Calculated properties

SiO2(101) surface (α-cristobalite) bearing 4.9 OH/nm² as single silanols, reaction O-H* + SiMe2(NMe2)2 → O-SiMe2(NMe2)* + HNMe2 (first ligand exchange), 1.63 nm² supercell; r2SCAN+rVV10 (remark: this method missed its lab check on barriers; a higher saddle may lie on the way); activation barrier (from the adsorbed state) 0.52 eV; transition-state energy (relative to the separated reactants) -0.48 eV
Si(100)-2×1 fully covered by H–Si–Si–OH dimers with the same orientation along the row, reaction Si-H* + aniline → Si-NHPh* + H2, surface cell area 1.18 nm²; rev-vdW-DF2//r2SCAN+rVV10 (remark: r2SCAN+rVV10 missed its lab check on barriers); activation barrier (from the adsorbed state) 1.78 eV; transition-state energy (relative to the separated reactants) 1.02 eV